formula	case	functional	remark	polarization reversal barrier [meV per formula unit]	relative energy of the reversed state (initial state = 0, dopants not redistributed) [meV per formula unit]	switched charge density along c divided by two (P_s) [μC cm⁻²]
wurtzite AlN with 4.17% Be and 4.17% Sn on the cation sublattice	stress-free, one quasi-random Al44Be2Sn2N48 cell, uniform polarization reversal through the layered hexagonal structure	LDA	not checked against measurements	214.6	1.6	135.9